First-principles data

unsaturated bond on a Ga atom bonded to three N atoms, close to the interface of SiO2 on the polar faces of Al0.25Ga0.75N, 0.6 Å into the Al0.25Ga0.75N from interface 1, the metal face, (0001), of Al0.25Ga0.75N against SiO2, total charge +1, reaction: Ga-H + H on an anion → bare Ga + H2 / HISS (remark: one path at one site in one model; not checked against measurements) / energy of the transition structure minus the summed energies of a lone neutral dangling bond, a gas-phase H2 molecule and a hole at the Al0.25Ga0.75N VB maximum -3.48 eV / final-state energy EFS measured from the separated neutral dangling bond, gas-phase H2 and hole at the top of the Al0.25Ga0.75N valence band -3.64 eV